Crystal	Case	Theory	Remark	⁴⁷Ti anisotropic hyperfine coupling b (A∥ = a + 2b) [MHz]
rutile (TiO2)	Mo_Ti, charge -1, spin 3/2, about D2h symmetry, nucleus: Ti with 6 O at 1.90 to 2.01 Å, 2.95 Å from the atom with the most spin, mean of 2 alike	DD-PBE0 on HSE06 geometries	hardly checked against measurements for such a metal; the orbital term is left out, and may be large	-0.21